Calculated properties

Formula	Symmetry	System	Functional	CBM depth below vacuum [eV]
ZrBr2	R-3	(10-11) surface, 14.5 Å film	DFT (PBEsol)	4.3